First-principles data

β-Zn2V2O7 in C2/m, biaxially strained by +3% in the (010) plane | DFT (PBEsol) (remark: doubtful) | harmonic mean of the directional hole effective masses 2.582 m0
Mo4 Se7 Te1 in Pm, biaxially strained by +3% in the (001) plane | PBE+D3(BJ) | cell parameter a 5.884 Å | unit cell dimension b 3.400 Å | lattice parameter c 12.71 Å | volumetric mass density 6.947 g/cm^3 | average nearest-neighbor distance 2.561 Å | shortest Se nearest-neighbour distance 2.541 Å